{"compound": "Ba3Sr2ZnO6", "space_group": "C2, monoclinic", "method": "r²SCAN", "electron band mass [mₑ]": 0.37}
{"compound": "CSe2", "space_group": "Pa-3, cubic", "system": "2 GPa", "method": "MS-PBEl", "electron band mass [mₑ]": 1.51}
{"compound": "Al4ZrGeS10", "space_group": "Amm2, orthorhombic", "method": "AM05", "remark": "doubtful", "electron band mass [mₑ]": 0.83}
{"compound": "Cs2AuBi", "space_group": "Cmcm, orthorhombic", "system": "biaxial ε∥ = -1.5%, (100) plane", "method": "PBEsol", "remark": "doubtful", "electron band mass [mₑ]": 0.68}
{"compound": "BaAgCuSe2", "space_group": "Cmme, orthorhombic", "method": "HSE12+SOC", "remark": "doubtful", "electron band mass [mₑ]": 0.46}
{"compound": "C6H4ClNO", "space_group": "P2_1, monoclinic", "method": "r2SCAN+D3(BJ)", "remark": "doubtful", "electron band mass [mₑ]": 4.08}
{"compound": "Mg2AsN3", "space_group": "Cmc21", "method": "PBEsol", "electron band mass [mₑ]": 0.27}
{"compound": "Hf2SiGeO8", "space_group": "I-4m2, tetragonal", "method": "SCAN+rVV10", "electron band mass [mₑ]": 0.57}
{"compound": "RbCrSe2O8", "space_group": "P-3, trigonal", "system": "same cell size and shape as RbCrS2O8", "method": "mBJ", "remark": "doubtful", "electron band mass [mₑ]": 3.69}
{"compound": "C8H9NOS", "space_group": "P-1", "method": "r2SCAN+rVV10", "remark": "doubtful", "electron band mass [mₑ]": 3.72}
{"compound": "Li3Y3Pd2PtSi3", "space_group": "Cm, monoclinic", "system": "ordered Cm structure", "method": "PBEsol", "electron band mass [mₑ]": 0.81}
{"compound": "Ag4Cl2IBr", "space_group": "Ama2, orthorhombic", "method": "PBEsol", "electron band mass [mₑ]": 0.20}